First-principles data

Compound & Theory & Remark & Result \\
\hline
CuTe (001)/LiH (100) interface & r2SCAN+rVV10 & - & shortest distance across 3.19 Å; interface dipole 0.17 eV \\
MgZnO (Mg fraction 0.0625)/MgZnO (Mg fraction 0.375) heterojunction, strained to Mg0.3125Zn0.6875O (0001) & HSE06 + SOC & this method failed a lab check: barrier for holes & hole barrier from the first layer into the second 0.297 eV \\
a-ZrO2–crystalline W3TaC4 interface, with 4.5 interfacial O atoms per nm² & r2SCAN with HSE06 band edges & a learned potential made the glass; doubtful & hole barrier 3.854 eV \\
TiAl on O-terminated diamond(001) & r2SCAN meta-GGA & - & interface energy -4.81 J/m² \\
HfGe2 (010)/Ni3N (0001) interface & r2SCAN+rVV10 & - & work of separation 3.96 J/m²; shortest distance across 2.38 Å; contact potential -1.56 eV \\
NaH (100)/WO3 (001) interface & r2SCAN+rVV10 & - & work of separation 0.36 J/m²; shortest distance across 2.44 Å; interface dipole -2.06 eV \\
a-HfO2–crystalline TaW interface, with 2 interfacial O atoms per nm² & r2SCAN with HSE06 band edges & a learned potential made the glass; doubtful & hole barrier 3.926 eV \\
MoTeSe/WS2 vdW heterojunction & r2SCAN+rVV10 with HSE06 band edges & this method failed a lab check: barrier for holes & hole barrier from the lower sheet into the upper -0.085 eV \\
Ti (10-10)/WSi2N4 monolayer & r2SCAN+rVV10 & the sheet didn't stay whole & unrelaxed work of separation 0.892 J/m²; spacing 2.32 Å; work function of the contact 3.975 eV; change of vacuum level on adding the sheet -0.884 eV \\
Sb2Te (0001)/Bi2Se3O10 (110) interface & r2SCAN+rVV10 & this method failed a lab check: work of separation & work of separation 0.19 J/m² \\
amorphous B0.9Ti0.1O1.55 on 4H-SiC & dielectric-dependent PBE0 & a learned potential made the glass & computed insulator gap 8.672 eV \\
Pm-3m LaPd3(110) on Fm-3m Ni(110) & r2SCAN+rVV10 & - & work of separation 3.45 J/m²; shortest distance across 2.43 Å; contact potential -0.12 eV \\
Pnma Cd2GeAs4(001) on Fm-3m BaS(100) & r2SCAN+rVV10 & - & work of separation 0.39 J/m²; shortest distance across 2.59 Å; interface dipole 1.14 eV \\
P4/nmm HfSiS(001) on Fd-3m ZnAl2S4(100) & r2SCAN+rVV10 with HSE06 band edges & this method failed a lab check: a barrier's change between two metals on one substrate & electron barrier 0.72 eV; hole barrier 2.69 eV \\
Pm-3m ThTe(100) on Cm InGa3N4(010) [wurtzite (11-20)] & r2SCAN+rVV10 & this method failed a lab check: work of separation & work of separation 3.98 J/m² \\
AlP (111)A/HfSe2 (0001) interface & r2SCAN+rVV10 & - & work of separation 0.60 J/m²; shortest distance across 2.61 Å; interface dipole -0.46 eV \\